DFT results

Ba3PdO4 (space group I4/mmm) by DFT (PBEsol) (remark: doubtful) → hole mass (harmonic mean over directions) 2.244 m_e
orthorhombic RuB2, sheared by +2.25% between the [001] and [100] axes by r2SCAN meta-GGA → mean distance to the nearest neighbour 1.932 Å, shortest distance from B to its first shell of neighbours 1.819 Å, longest distance from B to its first shell of neighbours 1.892 Å
RhPd3Zn4 (space group P4/mmm) by HSE06 hybrid DFT → density of states within about 0.2 eV of the Fermi level 0.169 states/eV per atom
TiMo7 (space group Cmmm) by EAM (force field) → shear modulus (Hill average) 111.6 GPa, Young's modulus (Hill average) 288.8 GPa, Poisson's ratio (Hill average) 0.294, longitudinal speed of sound in a polycrystal 6.364 km/s, transverse speed of sound in a polycrystal 3.439 km/s, elastic Debye temperature 455.2 K
Al2Te3 (space group Imm2) by HSE06 hybrid DFT → calculated band gap 1.8 eV [experiment: Al2Te3 (phase not stated): band gap = 2.4 eV]
AgAuIn2 (space group Amm2), on the lattice of AgZnIn2 by HSE06 hybrid DFT → calculated band gap 0.0 eV
ordered In0.5Ga0.5N (space group I-42d), under biaxial strain of +0.5% in the (001) plane by DFT (PBEsol) → volume 13 Å³/atom
Si4C3Ge (space group Pmm2) by HSE06 hybrid DFT (remark: without LO-TO splitting) → highest zone-center phonon 800 cm-1
SrSnF6 (space group Fm-3m) by DFT (PBEsol) → formation energy -3.1 eV/atom
CaTiF6 (space group Fm-3m) by DFT (PBEsol) → Poisson's ratio (Hill average) 0.323
ordered GaP0.6As0.4 (space group C2) by DFT-LDA → formation energy -0.4 eV/atom
AgCuGa2Te3S (space group Cm), -1.5% biaxial strain in the (001) plane by r2SCAN meta-GGA → volume 26 Å³/atom
ordered Ba2Si0.5Ge0.5 (space group R-3m) by PET-OMAD-S (machine-learned potential) → lowest optical phonon at the zone centre (negative if imaginary) 53.53 cm⁻¹
ZnCd3S4 (space group I-42m) by MACE-MPA-0 (machine-learned potential) → volume 25 Å³/atom
GdScO2 (space group R-3m) by DFT (PBEsol) → formation energy -2.9 eV/atom
ordered MgSe0.4Te0.6 (space group R3m) by r2SCAN meta-GGA → density 3.587 g/cm³, mean distance to the nearest neighbour 2.673 Å, lattice constant a 4.422 Å, lattice constant c 54.31 Å, mean distance from the Mg site to its 4 nearest neighbours 2.713 Å